Computed values

Q: What does r²SCAN+rVV10 give for orthorhombic AgPtSe4 in Imma, no. 74?
A: The ρλ product along the least favorable axis is 294 ×10⁻¹⁶ Ω m².

Q: What does r2SCAN give for monoclinic Tb4Fe3B6 in C2/m, no. 12?
A: The ρλ product along the least favorable axis is 68.4 ×10⁻¹⁶ Ω m².

Task: estimate the r²SCAN+rVV10 result for orthorhombic In3Se2 in Fdd2, no. 43.
Answer: ρλ product along the least favorable axis 70.3 ×10⁻¹⁶ Ω m²

Q: What does r2SCAN give for monoclinic Sr5Rh2 in C2/c, no. 15?
A: The ρλ product along the least favorable axis is 67.1 ×10⁻¹⁶ Ω m².

Q: What does r2SCAN give for tetragonal Ti9NbAl2 in P4/mmm, no. 123?
A: The ρλ product along the least favorable axis is 18.1 ×10⁻¹⁶ Ω m².

Task: estimate the r2SCAN result for tetragonal CoAu3Zn4 in P4/mmm, no. 123.
Answer: ρλ product along the least favorable axis 18.4 ×10⁻¹⁶ Ω m²

Task: estimate the r2SCAN result for orthorhombic Ru5Rh3 in Pmm2, no. 25.
Answer: ρλ product along the least favorable axis 7.80 ×10⁻¹⁶ Ω m²

Q: What does r2SCAN give for hexagonal Sr6RhGa2 in P-62m, no. 189?
A: The ρλ product along the least favorable axis is 80.0 ×10⁻¹⁶ Ω m².

Task: estimate the r2SCAN result for orthorhombic Sr2Au5Ga3 in Ibam, no. 72.
Answer: ρλ product along the least favorable axis 24.4 ×10⁻¹⁶ Ω m²

Task: estimate the r2SCAN result for monoclinic Fe2Co3Ni2 in C2/m, no. 12.
Answer: ρλ product along the least favorable axis 10.8 ×10⁻¹⁶ Ω m² and spin polarisation of the current 75 %

Task: estimate the r2SCAN result for monoclinic Pd5B in P2_1/c, no. 14.
Answer: ρλ product along the least favorable axis 15.8 ×10⁻¹⁶ Ω m²

Task: estimate the r²SCAN+rVV10 result for orthorhombic Sc3Bi2Te in Fddd, no. 70.
Answer: ρλ product along the least favorable axis 27.4 ×10⁻¹⁶ Ω m²

Q: What does r2SCAN give for orthorhombic Ca6Ag2Al in Immm, no. 71?
A: The ρλ product along the least favorable axis is 51.1 ×10⁻¹⁶ Ω m².

Q: What does r2SCAN give for orthorhombic WRu6Al5 in Cmmm, no. 65?
A: The ρλ product along the least favorable axis is 13.4 ×10⁻¹⁶ Ω m².

Task: estimate the r2SCAN result for hexagonal MgNi6Ge6 in P6/mmm, no. 191.
Answer: ρλ product along the least favorable axis 19.8 ×10⁻¹⁶ Ω m²

Task: estimate the r²SCAN+rVV10 result for orthorhombic LaBi2Sb2 in Cmcm, no. 63.
Answer: ρλ product along the least favorable axis 135 ×10⁻¹⁶ Ω m²

Q: What does r2SCAN give for tetragonal Sr2IrCu3Ga4 in P-4m2, no. 115?
A: The ρλ product along the least favorable axis is 34.4 ×10⁻¹⁶ Ω m².

Task: estimate the r2SCAN result for Zr2NH2 in P-3m1.
Answer: ρλ product along the least favorable axis 10.5 ×10⁻¹⁶ Ω m²

Q: What does r2SCAN give for tetragonal Mg9InGa2 in P4/mmm, no. 123?
A: The ρλ product along the least favorable axis is 10.7 ×10⁻¹⁶ Ω m².

Q: What does r2SCAN give for monoclinic Ag8InSn2 in C2/m, no. 12?
A: The ρλ product along the least favorable axis is 17.1 ×10⁻¹⁶ Ω m².

Task: estimate the r2SCAN result for orthorhombic Zr3Pd2Zn4 in Cccm, no. 66.
Answer: ρλ product along the least favorable axis 40.2 ×10⁻¹⁶ Ω m²

Task: estimate the r2SCAN result for Ca3Au5Zn6 in Pmmn.
Answer: ρλ product along the least favorable axis 29.2 ×10⁻¹⁶ Ω m²

Task: estimate the r2SCAN result for tetragonal Sc2RuAg in P4/mmm, no. 123.
Answer: ρλ product along the least favorable axis 17.2 ×10⁻¹⁶ Ω m²

Q: What does r2SCAN give for tetragonal Pt4In in I4/m, no. 87?
A: The ρλ product along the least favorable axis is 14.0 ×10⁻¹⁶ Ω m².